DFT results

At the r2SCAN+U level, Ga<sub>7</sub>Fe<sub>21</sub>O<sub>40</sub> (space group P1) shows a largest atomic magnetic moment of 4.00 μB, a magnetic polarization J of 0.97 T and an E(lowest non-FM order) − E(FM) of -90 meV per magnetic atom. According to r2SCAN, RbBa5Fe5WO16 (space group P63mc) has a largest atomic magnetic moment of 3.76 μB, a magnetic polarization J of 0.00 T and an E(lowest non-FM order) − E(FM) of -382.9 meV per magnetic atom.